Calculated properties

BiNbTe4 (110) (space group Imma, orthorhombic) (5.7 Å film) was studied in SevenNet-l3i5+D3(BJ) (machine-learned potential), where its surface energy γ equals 0.35 J m-2. Within r²SCAN, the (010) surface of Ti2SiGe (space group P-6m2) (3.5 Å film) (remark: doubtful: it includes the strain energy of another functional's geometry) is found to have a surface energy γ of 1.52 J m-2. Within PBE, PtNiGeSi (010) (space group P21/m, monoclinic) (5.4 Å film) is found to have a surface energy γ of 1.36 J m-2. ZrTiO4 (001) (space group P2/c, monoclinic) (10.3 Å film) was studied in LDA (remark: doubtful: it includes the strain energy of another functional's geometry), where its surface energy γ equals 1.35 J m-2. Within PET-OMat-S (machine-learned potential), GeSe2 (100) (space group Fdd2, orthorhombic) (6.9 Å film) is found to have a surface energy γ of 0.27 J m-2. Within r²SCAN, MgZnTe2 (11-20) (space group P3m1, trigonal) (6.6 Å film) is found to have a surface energy γ of 0.32 J m-2. GeSiO4 (100) (space group P-421m, tetragonal) (8.7 Å film) was studied in PET-OMat-S+D3(BJ) (machine-learned potential), where its surface energy γ equals 1.31 J m-2. MgGeN2 (11-20) (space group P3m1, trigonal) (4.8 Å film) was studied in PET-OMat-S (machine-learned potential), where its surface energy γ equals 1.24 J m-2. wurtzite MgTe (10-10) (11.9 Å film) was studied in PET-MAD-S 1.6 (machine-learned potential), where its surface energy γ equals 0.34 J m-2. Within PBE+D3, CuSe (110) (space group F-43m, cubic) (7.6 Å film) (remark: doubtful: it includes the strain energy of another functional's geometry) is found to have a surface energy γ of 0.72 J m-2. SnCd2Se2Te (11-20) (space group P3m1, trigonal) (6.3 Å film) was studied in PBE (remark: doubtful: it includes the strain energy of another functional's geometry), where its surface energy γ equals 0.41 J m-2. Within PBEsol, Be2BiI (11-20) (space group P3m1, trigonal) (6.2 Å film) (remark: doubtful: the cells may differ in a second way, such as a distortion that only some of them made, so their differences needn't come from the stated change) is found to have a surface energy γ of -0.11 J m-2. Within SevenNet-0 (machine-learned potential), AlN (10-10) (8.1 Å film) is found to have a surface energy γ of 2.06 J m-2. Within revTPSS, HgS (10-10) (space group P63mc, hexagonal) (10.8 Å film) (remark: doubtful: it includes the strain energy of another functional's geometry) is found to have a surface energy γ of 0.21 J m-2. Within r²SCAN, Hf2Ta3C5 (010) (space group Immm, orthorhombic) (9.0 Å film) is found to have a surface energy γ of 1.64 J m-2. Experimentally, the (110) surface of GaP (F-43m) has a surface energy of 1.9 J/m² (zinc-blende, (110) face). The (110) surface of zinc-blende GaP (space group F-43m) (11.7 Å film) was studied in PBEsol, where its surface energy γ equals 0.87 J m-2.